First-principles data

| Formula | Symmetry | System | Method | Remark | Result | measured |
|---|---|---|---|---|---|---|
| ZrVS3Se | Pm, monoclinic | - | HISS | doubtful: the run may have ended in a false, metastable or unconverged electronic or spin state | magnetic moment 0.20 μB/atom | - |
| HfO3 | Cmcm, orthorhombic | -1% biaxial strain in the (010) plane | rev-vdW-DF2 | - | volume 11.6 Å³/atom | - |
| UNiGa5 | P4/mmm, tetragonal | - | PBEsol | not the ground state | magnetic moment 0.12 μB/atom | - |
| KInBiH | P3m1, trigonal | - | r2SCAN+rVV10 | - | elastic constant C13 11.56 GPa; elastic constant C33 21.00 GPa; elastic constant C44 14.54 GPa; Poisson's ratio (Hill average) 0.230; longitudinal speed of sound in a polycrystal 2.790 km/s; transverse speed of sound in a polycrystal 1.653 km/s | - |
| Se | P21 | - | rev-vdW-DF2 | doubtful | electron effective mass 0.83 m_e | - |
| Sr2RhCdN | P4/mmm, tetragonal | - | revTPSS | - | density of states within about 0.2 eV of the Fermi level 0.404 states/eV per atom | - |
| BaAuSeF | P4/nmm, tetragonal | - | HSE06 | doubtful: it includes the strain energy of another functional's geometry | formation energy -2.06 eV/atom | - |
| Ca4Zr3O10 | I4/mmm | - | r2SCAN | - | volume 14.1 Å³/atom | - |
| BaPtHgGa2 | I-4m2, tetragonal | - | r2SCAN | - | formation energy -0.55 eV/atom | - |
| AgIn2F7 | R-3m, rhombohedral | - | PBEsol | - | volume 13.2 Å³/atom | - |
| Y2FeC2 | C2/m, monoclinic | +1.5% biaxial strain in the (001) plane | PET-OMat-S (machine-learned potential) | - | volume 15.9 Å³/atom | - |
| CO2 (carbon dioxide) | Pbcn, orthorhombic | at 8 GPa | DD-r2SCANH | - | calculated band gap 11.57 eV | - |
| TiCr2 | Fd-3m | +2.4% uniaxial strain along [111] | PBEsol | doubtful: the k-mesh, or the interpolation on it, may be too coarse | density of states within about 0.2 eV of the Fermi level 0.552 states/eV per atom | - |
| InSn2Sb3 | Cmcm, orthorhombic | - | PBEsol | - | volume 28.0 Å³/atom | - |
| KAlTe2 | P4_2/m, tetragonal | -3% biaxial strain in the (001) plane | r2SCAN | - | hole mass (harmonic mean over directions) 0.882 m_e; energy relative to the unstrained cell 4.203 meV/atom; mean in-plane stress, positive in tension -0.485 GPa | - |
| CsAgS3 | C2/c | +1% biaxial strain in the (001) plane | GW (G₀W₀@PBEsol) | - | calculated smallest direct gap 3.033 eV | - |
| SrPd2GaP | I4mm | - | r2SCAN | - | formation energy -0.86 eV/atom | - |
| BaPdAs | P-6m2, hexagonal | - | r2SCAN | - | lattice constant a 4.356 Å; lattice constant c 4.787 Å; density 6.727 g/cm³; mean distance to the nearest neighbour 2.834 Å | - |
| CaMgCoGa2 | P4/mmm, tetragonal | - | LDA | doubtful: the smearing may have much effect on the result | magnetic moment 0.00 μB/atom | - |
| Pb4H6Cl10Si4 | P-1, triclinic | at 3 GPa | LDA | - | electron effective mass 0.62 m_e | - |
| AsP3 | R3m, rhombohedral | -2.25% biaxial strain in the (0001) plane | r2SCAN+D3(BJ) | doubtful | energy relative to the unstrained cell -8.289 meV/atom | - |
| Cs2Cd2SbBi | P4mm | - | revTPSS | - | formation energy -0.36 eV/atom | - |
| PbO | Fm-3m | - | PBEsol | - | bulk modulus 101 GPa | PbO (massicot, Pbcm): bulk modulus 22.7 GPa (single crystal, isothermal, single-crystal XRD compression) |
| Sn4GeSiC2 | Pm, monoclinic | +4.5% uniaxial strain along [100] | r2SCAN | - | volume 22.9 Å³/atom | - |